{"formula": "Ru(cyclo[C(CHCH3)CHCHCHCH])(dmpd) adsorbed on Ru(0001)", "case": "dmpd: 2,4-dimethylpentadienyl", "xc": "rev-vdW-DF2", "remark": "this method missed its lab check", "formation energy relative to Ru(s), CH4(g) and H2(g) [eV]": 10.48}
{"formula": "atomic Si adsorbed on Mo(321)", "xc": "RPBE//rev-vdW-DF2", "remark": "the same calculation in rev-vdW-DF2 missed its lab check", "reaction energy of formation from gaseous SiH4 and gaseous H2 [eV]": -1.51}